crystal & system & functional & remark & result \\
\hline
α-cristobalite SiO2(101) surface with 2.4 OSi(CH3)3 and 2.4 OH groups per nm² & C atom (in a molecule with no bond to the surface; bonded to N and 2 C; C-N 1.37 Å, C-C 1.40 to 1.41 Å) of intact adsorbed benzotriazole, 0.61 nm⁻² coverage & r2SCAN on r2SCAN+rVV10 geometries & one of several forms of this termination & atoms-in-molecules (AIM) charge on C in the ground state 0.45 e; QTAIM charge of C in the presence of the core hole, including the hole's charge -0.82 e; increase in the adsorbate's Bader electron population with the core hole (an overestimate of the charge transfer) 0.08 \\
freestanding HfO2 membrane with (100) faces and 6 cation layers, derived from the polar oIII polymorph (Pca2_1) & bulk P along [001], 1 surface oxygen per face per 25 Å² cell replaced, each by 2 fluorine atoms & LDA on r2SCAN+rVV10 geometries & not checked against measurements; the bare film is only metastable & energy of the exchange reaction between the bare film and HF, evolving H2O, per O replaced by 2 F (negative if exothermic) -2.855 eV \\